Computed values

Crystal, Symmetry, System, Functional, Remark, Highest power factor over relaxation time (300 K) [×10¹⁰ W/(m K² s)], Highest power factor over relaxation time (600 K) [×10¹⁰ W/(m K² s)], Highest power factor over relaxation time (900 K) [×10¹⁰ W/(m K² s)]
Hg4TeSeS2, #121, negative charge carriers (e⁻), r²SCAN + SOC, "The undoped crystal's own electrons and holes change the coefficient by 10 μV/K or more up to 10¹⁸ per cm³ at 300 K, up to 10¹⁹ at 600 K and up to 10¹⁹ at 900 K, and the second set's often at heavier doping and lower temperature too. Those values hang on the gap, and on giving electrons and holes the same relaxation time. r2SCAN usually makes a gap too narrow", 1.1, 2.8, 5.4
Ir4Si5, #11, negative charge carriers (e⁻), HSE06 + SOC, -, 0.070, 0.18, 0.28
Ba2GeTe2S2, #11, negative charge carriers (e⁻), r²SCAN + SOC, "The undoped crystal's own electrons and holes change the coefficient by 10 μV/K or more up to 10¹⁸ per cm³ at 900 K, and the second set's often at heavier doping and lower temperature too. Those values hang on the gap, and on giving electrons and holes the same relaxation time. r2SCAN usually makes a gap too narrow. HSE06 gives these bands a gap of 1.49 eV", 6.6, 18, 31
La2Al4O9, #55, hole-type charge carriers, HSE06 + SOC, "The holes are so heavy that they may hop rather than move in bands, which the calculation assumes", 14, 14, 15
ordered Ba3As0.5P1.5, #146, hole-type charge carriers, HSE06 + SOC, -, 17, 24, 27
Sr2MgP2, #36, hole-type charge carriers, HSE06 + SOC, -, 9.5, 24, 37
Sr3(AsO4)2, #166, hole-type charge carriers, HSE06 + SOC, -, 17, 28, 31
Ag2CuPS4, #82, negative charge carriers (e⁻), r²SCAN + SOC, -, 6.5, 22, 36